Task: estimate the ωB97M-V/SMD//B3LYP-D4 result for the second transition state in the aqueous cleavage of the Si-O bond of Si(C(CH3)3)(OH)2-OSiH3 (a cluster model of a low-k film or a silane's monolayer) by water (3 further explicit waters, in pure water, associative path; at this point: Si-O breaks and H transfer).
Answer: WBI(Si–O_leaving) 0.42, intrinsic atomic orbital (IAO) charge on the Si center 1.75 e and IAO charge q(O) of the leaving atom -0.94 e

Task: estimate the LAK on r2SCAN geometries result for an O atom (bonded to 2 In and 1 Ga; to 2 In and 2 Ga without the defect; 3.64 Å from the defect) at interstitial H (charge -1; as a hydroxyl; nearest metals Ga at 2.5 Å, In at 2.7 Å, In at 2.9 Å, In at 2.9 Å and In at 3.0 Å) in amorphous indium gallium zinc oxide with an atomic ratio of In:Ga:Zn = 3:2:1 (remark: such values missed their lab check; a learned potential made the glass; it may ionize in a larger cell; metals trap two of the electrons, and in HSE06 such forms are almost never as stable as charge +1; includes a lasting rearrangement of the glass).
Answer: C_Q(¹⁷O) 5.30 MHz

Q: What does B3LYP-D4/C-PCM give for the third intermediate in the aqueous cleavage of the Si-N bond of Si(OSiH3)2(NH2)-NHSiH3 (a cluster model of silicon oxynitride) by H2F3⁻ (3 further explicit waters, etchant at 1 mol/L, associative path; at this point: adduct)?
A: The Si–N distance to the leaving group is 1.975 Å.

Task: estimate the DFT (PBEsol) result for P substituting for W at the coincidence interface of tetragonal WSi2(110) with N-terminated TiN(111) (one solute atom per 0.71 nm², matched at 4:9 surface cells, rotated by 0.2°, TiN strained by 1.2% and 0.4%) (remark: not checked against measurements; an idealized interface, with no sites tried inside the TiN; the solute relaxes over 1 Å off that site).
Answer: energy of the solute at its most stable segregation site minus that on a substitutional site in bulk WSi2 -3.86 eV

Task: estimate the r2SCAN-D4/SMD//B3LYP-D4 result for the Ge-Ge bond oxidation of Ge(GeH3)2(OH)-GeH3 (germanium cluster model) by H2O2 with F⁻ in aqueous solution (3 further explicit waters, etchant at 1 mol/L, its parts already together, multistep oxidation) (remark: this method missed its lab check; the change with temperature is unreliable; ωB97M-V's barriers for Ge and SiGe are far above those from measured etch rates).
Answer: per-bond log10 TST rate (rate in s⁻¹) for 1 M preassociated etchant at T = 80 °C -1.2

Q: What does RPBE//rev-vdW-DF2 give for atomic I adsorbed on Ru(0001) precovered with 6.9 Cl per nm² (1.02 nm² cell) (remark: the same calculation in rev-vdW-DF2 missed its lab check on clean surfaces)?
A: The energy of adsorption (negative = exothermic) is -1.39 eV and the adsorption energy penalty vs. the clean surface (positive = weaker binding) is 1.59 eV.

Task: estimate the DFT (PBEsol) result for LaCu2Si2 (space group I4/mmm) (remark: not checked against measurements).
Answer: G/A (ballistic) across (001) 0.508 ×10¹⁵ S/m², G/A (ballistic) across (100) 0.491 ×10¹⁵ S/m², G/A (ballistic) across (110) 0.465 ×10¹⁵ S/m², G/A (ballistic) across (101) 0.493 ×10¹⁵ S/m², G/A (ballistic) across (111) 0.471 ×10¹⁵ S/m² and ⟨G/A⟩ in the ballistic limit, averaged over all plane normals 0.496 ×10¹⁵ S/m²

Q: What does r2SCAN on r2SCAN+rVV10 geometries give for a surface Ti atom (bonded to 5 N, and to C of the adsorbate; level with the adsorbate-free surface's top heavy atom) beside intact adsorbed CF3 on pristine TiN (100) facet (coverage 0.86 per nm²)?
A: The initial-state Bader charge of Ti (no core hole) is 1.88 e and the Q_Bader of Ti (final state, incl. core-hole charge) is 1.50 e.